Simulation summary

Task: estimate the hybrid DFT (HSE06) result for MoCo (P4/mmm).
Answer: cell volume per atom 12 Å³/atom

Q: What does HSE06+D3(BJ) give for Ga2S2BrI (Pmm2) (remark: doubtful)?
A: The average electron effective mass is 0.42 mₑ.

Q: What does HSEsol give for B2NP (P-4m2)?
A: The computed smallest valence-to-conduction band gap at the same k-point is 2.098 eV.

Task: estimate the r²SCANh+SOC result for Sr4OSe3 (Pmmm).
Answer: computed bandgap 2.8 eV

Q: What does HISS give for Al3Ag4 (Immm) (-1% (001) biaxial strain)?
A: The average DOS within approximately ±0.2 eV of the Fermi level is 0.209 states/eV per atom, the energy difference ΔE with respect to the unstrained lattice is 1.494 meV/atom and the average in-plane normal stress (+ tensile, − compressive) is -1.548 GPa.

Q: What does PBEsol+DMFT give for Pb4Fe2RuIrSr2 (C222)?
A: The maximum PM-phase persistent d-shell moment is 2.315 μ_B and the largest instantaneous d-shell moment m_inst is 2.589 μ_B.

Task: estimate the GAM result for HgLi4P2 (R-3m).
Answer: hole conductivity effective mass (directional harmonic mean) 0.694 mₑ

Task: estimate the hybrid DFT (HSE06) result for SnTi2PbO6 (R3m).
Answer: ΔE_f -2.3 eV/atom